Calculated properties

rev-vdW-DF2//r²SCAN+rVV10 gives the reaction GaCl3(g) + H* → GaCl2* + HCl(g) (exchange with a surface group; the two bonds swap partners) at a surface Si atom on H-covered Si(110) (1.25 nm² cell) (remark: not checked against measurements) an E_ads before reaction (negative = bound) of -0.54 eV.